DFT results

Task: estimate the LAK on r²SCAN geometries result for a Ga atom (bonded to 4 O at 1.84 to 1.86 Å) in a-InGaZnO4 at a low density of 5.24 g/cm³ (defect-free quenched configuration #6) (remark: such values missed their lab check; a learned potential made the glass).
Answer: C_Q(⁷¹Ga) 10.5 MHz

Task: estimate the HSE06 on r²SCAN geometries result for a Ga atom (bonded to 5 O; to 4 O without the defect; 3.88 Å from the defect) at an O vacancy (charge +2; the missing O was bonded to 3 Ga; nearest metals Ga at 2.1 Å, Ga at 2.4 Å, Ga at 3.0 Å, Ga at 3.2 Å and Ga at 3.5 Å) in amorphous Ga2O3 (remark: such values missed their lab check; a learned potential made the glass; the structure isn't a minimum in HSE06; includes a lasting rearrangement of the glass).
Answer: C_Q(⁷¹Ga) 17.3 MHz